Computed values

Q: What does r2SCAN + T-matrix and Boltzmann transport give for Bᵢ in 4H-silicon carbide (4H polytype, +1 charge state, free-carrier scattering neglected, directionally averaged) (remark: this method missed its lab check on dopants that give free carriers; the defect's scattering is probably a little low)?
A: The n_defect for a 10% reduction in κ_L at room temperature is 1e+19 cm^-3 and the n_defect for a 50% reduction in κ_L at room temperature is 2.5e+20 cm^-3.